Calculated properties

We ran a learned potential, on a structure that the potential relaxed and DFT didn't on BeSi2O5 [P-1] and found that its equilibrium volume V$_0$ from ML force field relaxation only (no DFT relaxation) is 12.41 Å³/atom, its MLFF formation energy E$_{form}$ of the MLFF-optimised structure without DFT re-optimisation is -3.147 eV/atom and its energy relative to competing phases from a machine-learning potential, on a geometry optimized with the potential but not with DFT is 38 meV atom⁻¹.
We ran r²SCAN on FeAlSi [Cmce, no. 64] and found that its ΔE$_f$ is -0.1 eV/atom.
We ran r2SCAN+U+rVV10 on CuFeGaRhO5 [Cmc21] and found that its ΔE$_f$ is -1.3 eV/atom.
When V$_6$SiC$_3$ [P2$_1$/m, no. 11] is calculated with r²SCAN, the ΔE$_f$ is -0.5 eV/atom.
When FeSb2O4 [P42/mbc] is calculated with r2SCAN+U+rVV10, the net magnetic moment μ is 0.0 Bohr magnetons per atom.
We ran r2SCAN+rVV10 on Ge$_5$OSe$_4$ [P2$_1$/m, no. 11] and found that its density ρ is 5.19 g/cm³, its energy relative to the most stable decomposition products is 104 meV atom⁻¹, its E$_{coh}$ is 3.77 eV/atom and its D(E$_F$) is 0.07 per eV per atom.
When Ni4OsTa3Te4 [P2/m] is calculated with r2SCAN+rVV10, the cell volume per atom is 19 Å³/atom.
We ran r²SCAN on GaTi$_2$SiN$_5$ [P2$_1$/c, no. 14] and found that its ΔE$_f$ is -1.3 eV/atom.